DFT results

Compound  Space group  Case  Functional  Result
Zn2SiSe4  Fd-3m  -  HSE06  calculated minimum direct band gap 0.275 eV
C18H16S2  P21/c  under an applied pressure of 4.5 GPa  HSEsol  calculated minimum direct band gap 3.218 eV
NaScW2O8  P-3m1  constrained to the NaAlW2O8 lattice  HSE06  calculated minimum direct band gap 5.863 eV; 50th-percentile optical transition energy 10.10 eV
Sc2Se2Te  Immm  -1% (001) biaxial strain  HSE06  calculated minimum direct band gap 2.033 eV; harmonic average of the effective mass of holes over crystal directions 0.242 m_0; ΔE vs. the undeformed cell 2.128 meV atom⁻¹; average in-plane normal stress (+ tensile, − compressive) -1.280 GPa